When a surface Ga atom (bonded to 3 O, and to N of the adsorbate; 1.1 Å below the adsorbate-free surface's top heavy atom) beside intact adsorbed SiH(NMe2)3 on bare amorphous InGaZnO4 (coverage 0.86 per nm²) is calculated with HSE06 ΔSCF on r2SCAN+rVV10 geometries (remark: its lab check passed, but had no case like this; one small patch, and a learned potential made the glass; at best metastable, as a reacted form is lower; a bond of the surface opens), the core-level Ga 2p3/2 binding-energy shift (relative to the substrate's own line) is 0.56 eV.